First-principles data

At the DD-PBE0 on HSE06 geometries level, a complex of boron at the aluminum position and magnesium at the aluminum position in wurtzite aluminium nitride (charge +1, spin 1, about Cs symmetry, nucleus: Al with 4 N at 1.87 to 1.91 Å, 6.03 Å from the atom with the most spin) (remark: the isotropic part lacks core polarization) shows an isotropic ²⁷Al hyperfine coupling a of -13.1 MHz and an axial ²⁷Al hyperfine coupling b (A∥ = a + 2b) of 0.83 MHz.

According to DD-PBE0 on HSE06 geometries, molybdenum at the aluminum position in alpha-aluminum(III) oxide (charge -1, spin 1, about C3 symmetry, nucleus: Al with 6 O at 1.85 to 2.00 Å, 3.57 Å from the atom with the most spin, mean of 3 alike) (remark: the isotropic part lacks core polarization) has an isotropic ²⁷Al hyperfine coupling a of 5.72 MHz and an axial ²⁷Al hyperfine coupling b (A∥ = a + 2b) of 0.66 MHz.